compound  space group  system  method  result  observed
KCu₃Te₂  No. 12  -  r2SCAN+rVV10  density 5.90 g/cm³; energy above competing phases 25 meV/atom; cohesive energy 3.44 eV/atom  -
La5B2N6  C2/m  -  r²SCAN  density 6.56 g/cm³; energy above competing phases -9 meV/atom; cohesive energy 6.21 eV/atom; states at Fermi level 0.09 per eV per atom  La5B2N6 (monoclinic): density 6.55 g/cm³ (X-ray density)
VO₂(M1)  -  -  r2SCAN+U  density 4.64 g/cm³  density 4.65 g/cm³ (monoclinic, X-ray density)
MnNb₃S₆  No. 182  -  PBE  density 4.80 g/cm³; energy above competing phases -22 meV/atom; cohesive energy 5.42 eV/atom; states at Fermi level 0.40 per eV per atom  density 4.78 g/cm³ (X-ray)
LuCuBeS3  Cmc21  -  r²SCAN  density 5.11 g/cm³; energy above competing phases 94 meV/atom; cohesive energy 4.83 eV/atom  -
RbHfCl₃  No. 194  -  r²SCAN  density 4.55 g/cm³; energy above competing phases 279 meV/atom; cohesive energy 3.99 eV/atom; states at Fermi level 0.19 per eV per atom  -
MgPtO₃  No. 148  -  r2SCAN+rVV10  density 8.33 g/cm³; energy above competing phases 9 meV/atom; cohesive energy 4.91 eV/atom  -
LaMn₆GaSn₅  No. 160  -  r²SCAN  density 7.05 g/cm³; energy above competing phases 111 meV/atom; cohesive energy 3.40 eV/atom; states at Fermi level 0.61 per eV per atom  -
Ba₂La₂Cu₂ZnSiO₁₀  No. 42  -  r²SCAN  density 6.32 g/cm³; energy above competing phases 114 meV/atom; cohesive energy 5.56 eV/atom  -
TaNBr  No. 59  -  r2SCAN+rVV10  density 7.96 g/cm³; energy above competing phases 66 meV/atom; cohesive energy 6.05 eV/atom; states at Fermi level 0.20 per eV per atom  -
Pb₂ScOsO₆  No. 12  -  r2SCAN+rVV10  density 9.61 g/cm³; energy above competing phases 0 meV/atom; cohesive energy 5.55 eV/atom  -
ZnMn₂F₆  No. 71  -  r2SCAN+rVV10  density 4.88 g/cm³; cohesive energy 4.30 eV/atom  -
Heusler Rh2MnSn  Fm-3m  -  r²SCAN  density 10.31 g/cm³; cohesive energy 4.94 eV/atom  -
SrMnSi₂O₆  No. 5  -  r2SCAN+U  density 3.83 g/cm³; energy above competing phases 81 meV/atom  -
EuAc₂O₄Cl  No. 123  -  r2SCAN+rVV10  density 7.54 g/cm³; energy above competing phases 121 meV/atom; cohesive energy 6.22 eV/atom  -
Ba₂P₂PoS₅  No. 1  -  r2SCAN+rVV10  density 4.17 g/cm³; cohesive energy 4.17 eV/atom  -
NiHg₄  No. 229  NSP calculation  r2SCAN+rVV10  density 13.06 g/cm³; cohesive energy 1.59 eV/atom; states at Fermi level 0.266 per eV per atom  -
V₃Zn₅Al₄  No. 139  -  r²SCAN  density 5.84 g/cm³; energy above competing phases 3 meV/atom; cohesive energy 3.18 eV/atom; states at Fermi level 0.33 per eV per atom  -
Ca₄Cd₂AsP₃  No. 8  -  r²SCAN  density 3.79 g/cm³; energy above competing phases 1 meV/atom; cohesive energy 3.45 eV/atom  -
Gd₃Ni₃IrGa₂  No. 12  -  r²SCAN  density 10.63 g/cm³; energy above competing phases 59 meV/atom; cohesive energy 4.88 eV/atom; states at Fermi level 0.58 per eV per atom  -
Cs₂PbHgCl₆  No. 11  -  r2SCAN+rVV10  density 4.68 g/cm³; energy above competing phases 8 meV/atom; cohesive energy 2.99 eV/atom  -
La₂CdO₂Se₂  No. 137  -  PBE  density 6.09 g/cm³; energy above competing phases 2 meV/atom; cohesive energy 5.35 eV/atom  density 6.239 g/cm³ (tetragonal, calculated from lattice parameters)
Ba₃CeS₇  No. 44  -  r2SCAN+rVV10  density 4.25 g/cm³; energy above competing phases 6 meV/atom; cohesive energy 4.93 eV/atom  -
Co₃SnO₆  No. 146  -  r2SCAN+U  density 6.34 g/cm³; energy above competing phases 147 meV/atom  -
VNi3P  P4/nmm  -  r2SCAN+rVV10  density 7.77 g/cm³; energy above competing phases 67 meV/atom; cohesive energy 5.09 eV/atom; states at Fermi level 0.79 per eV per atom  -
Rh₂CuSi  No. 225  -  r²SCAN  density 9.92 g/cm³; energy above competing phases -13 meV/atom; cohesive energy 5.44 eV/atom; states at Fermi level 0.34 per eV per atom  -
YCl₃  No. 176  -  vdW-DF-cx  density 3.52 g/cm³  YCl3 (monoclinic, C2/m): density 2.61 g/cm³ (298 K, X-ray density)
CsPb₆  No. 202  -  r²SCAN  density 6.41 g/cm³; energy above competing phases 43 meV/atom; cohesive energy 2.62 eV/atom  -
V₃O₆(AsO₄)  No. 7  -  r2SCAN+U  density 3.57 g/cm³; energy above competing phases 10 meV/atom  -
K₄V₂O₇  No. 12  -  r²SCAN  density 2.51 g/cm³; energy above competing phases 87 meV/atom; cohesive energy 4.89 eV/atom  -
Bi₂HgSe₄  No. 36  -  r2SCAN+rVV10  density 7.78 g/cm³; energy above competing phases -4 meV/atom; cohesive energy 2.77 eV/atom  -
Cs2ZnCl2F2  Cmcm  -  r2SCAN+rVV10  density 4.02 g/cm³; energy above competing phases 63 meV/atom; cohesive energy 3.51 eV/atom  -